Computed values

formula	symmetry	system	functional	remark	result
clean copper (110) surface	-	ordered monolayer of the phosphonic acid C8H19O3P (R-PO(OH)2 → RPO3H* + ½ H2, R = octyl), 4.46 molecules per nm², 2 per cell	rev-vdW-DF2	this kind of calculation missed its lab check; such tilts were far too large	mean tilt of the tails from the surface normal 42 degrees
the first intermediate in the aqueous cleavage of the In-Sb bond of In(OH)2(H2O)-SbH2 (a cluster model of InSb) by HBr	-	3 further explicit waters, etchant at 1 mol/L, its parts already together, a path on which the metal first binds the new group; at this point: with the bond whole and a new group other than water on the metal	ωB97M-V/SMD//B3LYP-D4	-	In-Sb Wiberg bond order (bond to the leaving group) 0.99; intrinsic atomic orbital charge on the central In 1.03 e; intrinsic atomic orbital charge on the leaving Sb 0.15 e; In-Br Wiberg bond order (new bond) 0.72
Si	-	carbon–tellurium defect pair (C(i)–Te(Si)), net spin 0 μB at charge +2 and 1 μB at charge +1	DD-r2SCAN	-	mass-weighted displacement ΔQ between the charge states (+2/+1) 6.00 amu^½ Å; largest displacement of an atom between the charge states (+2/+1) 0.59 Å
AlN	-	molybdenum on the aluminum site (MoAl), net spin 3 μB at charge 0 and 4 μB at charge -1, in a metastable form at charge 0	DFT-r2SCAN	the carrier changes its orbital on the way; such barriers missed their lab check, and real ones can be far lower	classical capture barrier from the configuration-coordinate curves (electron capture at charge 0) 0.10 eV; Marcus capture barrier (electron capture at charge 0) 0.06 eV
zinc-blende BP	F-43m	Pt on B's site	r2SCAN with HSE06 band edges	-	lowest stable charge -1 e
hexagonal TiB2	P6/mmm	zinc diffusion via vacancies, on Ti's site, paired with a vacancy of Ti	DFT-r2SCAN	not checked against measurements; an upper bound; activation energies built on it missed their lab check	migration barrier (within the (001) plane) 5.08 eV; upper bound on the migration barrier (in all three dimensions) 8.77 eV; top of the highest hop in which the guest moves (above the lowest guest-vacancy pair) 0.52 eV
F-covered monoclinic HfO2(-111), 18.3 F atoms/nm²	-	ligand transfer F* + SnCl2 → Cl* + SnFCl, which hands Cl to a top Hf atom (originally bonded to 5 F and 3 O), 1.31 nm² cell	r2SCAN+rVV10	the product has a lower form; the starting site has a lower form; the surface is metastable, as it has a lower form	zero-point correction to the reaction energy (from the separated reactants to the separated products) 0.00 eV
trigonal Pt2Al3	P-3m1	freestanding 0.8-nm-thick (10-10)-oriented thin film, 7 atomic layers, both faces Al-terminated, 300 K, current along [1-210]	RPBE on rescaled r2SCAN geometries	not checked against measurements	ballistic conductance per width (Fermi level shifted by -0.2 eV) 3.27 G₀/nm; ballistic conductance per width (Fermi level shifted by -0.1 eV) 3.04 G₀/nm; ballistic conductance per width (Fermi level shifted by +0.1 eV) 3.79 G₀/nm; ballistic conductance per width (Fermi level shifted by +0.2 eV) 5.03 G₀/nm
reaction Ru(chd)(CO)3* → Ru(CO)3* + chd* on Al-terminated RuAl(100) precovered with 14.9 Al per nm²	-	1.61 nm² cell, chd: 1,3-cyclohexadiene	harmonic transition-state theory on r2SCAN+rVV10//rev-vdW-DF2	the same calculation in rev-vdW-DF2 missed its lab check on clean surfaces' barriers; the surface itself rearranges; the layer is metastable; DFT didn't follow the whole path; may be too fast, as any rise to the separated fragments isn't counted	log10 of the forward rate constant in s⁻¹ (200 °C) 9.3; log10 of the forward rate constant in s⁻¹ (300 °C) 9.7; log10 of the forward rate constant in s⁻¹ (400 °C) 10.0
amorphous In-Ga-Zn oxide (In:Ga:Zn = 5:1:3)	-	In atom (bonded to 5 O; to 4 O without the defect; 3.30 Å from the defect) at an O vacancy (charge +2; the missing O was bonded to 2 In and 2 Zn; nearest metals Zn at 2.4 Å, In at 2.6 Å, Zn at 2.6 Å, In at 2.7 Å and In at 3.3 Å)	DFT-r2SCAN	not checked against measurements; a learned potential made the glass; includes a lasting rearrangement of the glass; without the cell's charged background, about 0.2 eV higher per unit of positive charge; with the core hole its sign may differ	initial-state In 1s binding-energy shift (relative to its element's mean in the defect-free film) -0.29 eV; initial-state In 1s binding-energy shift (relative to the same atom without the defect) -0.38 eV
GaN	-	iron–beryllium defect pair (FeGa–BeGa), in its lowest form at each charge	DFT-HSE06	its two charges lie on unlike sites or axes; it may have changed its form; not checked against measurements	transition level above the valence band top at a hydrostatic volume change of +1.5% (+1/0) 0.001 eV
intact Hf–O bond near the amorphous HfO2/amorphous SiO2 interface	-	0.9 Å into the amorphous HfO2 from interface 2, total charge 0, reaction: Hf-O + H2 → Hf-H + H-O	RPBE	one path at one site in one model; the bonds that change differ from those named; not checked against measurements	energy of the initial state relative to the neutral site alone and H2 in the gas 0.85 eV; energy of the transition state relative to the neutral site alone and H2 in the gas 2.10 eV; energy of the final state relative to the neutral site alone and H2 in the gas 1.40 eV
O interstitial in amorphous In-Zn-O (In:Zn = 2:1)	-	at a site where it rests at charge 0 as a peroxide ion, with O bonded to In at 2.21 Å, In at 2.37 Å, and O bonded to In at 2.18 Å, In at 2.18 Å	HISS	a learned potential made the glass; not checked against measurements, and a related check on crystals missed; a single hole may be bound too weakly; one site in one model; includes a lasting rearrangement of the glass	effective correlation energy U -1.96 eV
MoSi2	I4/mmm	Pd migration by the vacancy mechanism, on Si's site, paired with a vacancy of Si	DFT-r2SCAN	this method missed its lab check; may not be converged with the cell's size; an upper bound	activation energy of diffusion at a fixed vacancy concentration 0.89 eV
an O vacancy with added H and F near the interface of Al2O3 on GaN(0001)	-	0.8 Å into the amorphous Al2O3 from interface 1, the Ga face, (0001), of GaN against Al2O3	TASK	one site in one model; the same calculation in HSE06 missed its lab check	transition level above valence band of GaN (+2/0) 1.84 eV
Sn–O bond cleavage in Sn(OH)3-OSn(OH)3 (a cluster model of SnO2) by HF2⁻ in aqueous solution	-	3 further explicit waters, etchant at 1 mol/L, a path on which the metal first binds the new group	r2SCAN-D4/SMD//B3LYP-D4	this method missed its lab check; includes the metal's uptake of water; the metal may hold too few waters; forms with a further bridge, which can be much lower, were left out	Gibbs energy of the reactant complex relative to the separated reactants (25 °C) -100.7 kJ/mol; Gibbs energy of the first transition state relative to the separated reactants (Sn-F forms and H transfer, 25 °C) -92.3 kJ/mol; Gibbs energy of the first intermediate relative to the separated reactants (with the bond whole and a new group other than water on the metal, 25 °C) -134.2 kJ/mol; Gibbs energy of the second transition state relative to the separated reactants (Sn-F forms, 25 °C) -99.5 kJ/mol; Gibbs energy of the second intermediate relative to the separated reactants (with the bond whole and a new group other than water on the metal, 25 °C) -168.1 kJ/mol; Gibbs energy of the third transition state relative to the separated reactants (Sn-O breaks, 25 °C) -111.6 kJ/mol
CrF3(01-12) at its fivefold site	-	reaction Cr* + 3 F* + 2 HNMe2(g) → Cr vacancy + CrF(NMe2)2(g) + 2 HF(g) at a top Cr atom (originally bonded to 5 F), 1.27 nm² cell	RPBE//r2SCAN+rVV10	r2SCAN+rVV10 missed its lab check on which materials etch; includes a rearrangement of the surface	overall reaction energy per atom removed 4.10 eV
non-crystalline In-Ga oxide of metal composition In:Ga = 2:1	-	In atom (bonded to 5 O; 3.50 Å from the defect) at interstitial H (charge -1; as a hydroxyl; nearest metals Ga at 2.5 Å, In at 2.7 Å, In at 2.8 Å, In at 3.0 Å and In at 3.1 Å)	LAK on r2SCAN geometries	such values missed their lab check, which had only other elements; a learned potential made the glass; it may ionize in a larger cell; metals trap two of the electrons, and in HSE06 such forms are almost never as stable as charge +1; includes a lasting rearrangement of the glass	quadrupole coupling C_Q of ¹¹⁵In -244 MHz
ordered Hf0.5Zr0.5O2	Pc	oxygen divacancy (VO–VO), on the O site with 2 Hf + 1 Zr neighbours at a mean 2.11 Å and the O site with 2 Hf + 2 Zr neighbours at a mean 2.19 Å, net spin 0 μB at charge -2 and 1 μB at charge -3	DD-r2SCAN	one charge is never the lowest (negative U)	mass-weighted displacement ΔQ between the charge states (-2/-3) 2.46 amu^½ Å; largest displacement of an atom between the charge states (-2/-3) 0.14 Å
the gas-phase abstraction Cu(Me-amd) + O → Cu(CH3NC(CH2)NCH3) + OH	-	Me-amd: N,N'-dimethylacetamidinate	transition-state theory with Eckart tunneling on PW6B95-D3(BJ)//ωB97X-D3(BJ)	not checked against measurements; in ωB97M-V at 300 °C it's limited by collisions, so only an upper bound; overstated, as the saddle lies below the reactants; the pair may be trapped as a complex	log10 of the rate constant in cm³ molecule⁻¹ s⁻¹ (100 °C, high-pressure limit) -9.2; log10 of the rate constant in cm³ molecule⁻¹ s⁻¹ (200 °C, high-pressure limit) -9.2; log10 of the rate constant in cm³ molecule⁻¹ s⁻¹ (300 °C, high-pressure limit) -9.1; log10 of the rate constant in cm³ molecule⁻¹ s⁻¹ (400 °C, high-pressure limit) -9.1
Ga-doped MgZnO2 (Pmc2₁), 12.5% Ga_Zn, 2.6×10²¹ cm⁻³	-	ordered alloy, periodic array of neutral dopants, at the undoped r2SCAN lattice, no spin-orbit coupling	LAK on r2SCAN geometries	the same calculation in HSE06 missed its lab check	Fermi level above the valence band edge 4.316 eV; rise of the absorption edge 1.487 eV; optical effective mass of the electrons 0.599 m_e; unscreened plasma energy 2.47 eV
NH3* + F* -> NH2* + HF* on Al/Cu-terminated η2 CuAl (001) (lattice parameters b < c < a)	-	-	r2SCAN+rVV10//rev-vdW-DF2	the same calculation in rev-vdW-DF2 missed its lab check; a lower minimum lies just before the saddle	activation barrier from the separately adsorbed reactants 1.89 eV
beta-Ga2O3	-	chlorine–beryllium defect pair (ClO–BeGa), charge 0, on the Ga site with 4 O at 1.84 to 1.87 Å and the O site with 3 Ga at 1.84 to 1.94 Å, atom: Cl with 1 Be at 2.21 Å, 2 Ga at 2.35 Å and 2 O at 2.86 to 2.87 Å, part of the defect	DFT-r2SCAN	-	Bader charge of Cl (ground state) -0.69 e
CH3CHCH adsorbed on Si/Ti-terminated Ti5Si3(0001)	-	-	rev-vdW-DF2	the program warned about an electronic state; some starts fell apart, so it may be short-lived	net Bader charge on the adsorbate -1.24 e; work function change on adsorption (one adsorbate per 1.44 nm²) -0.35 eV; highest harmonic wavenumber of the adsorbate 3006 cm-1